Computed values

crystal & symmetry & system & functional & magnetic moment per atom [μB per atom] \\
\hline
MnPdP & P-62m & UUD spin structure & HSE12s & 0.40 \\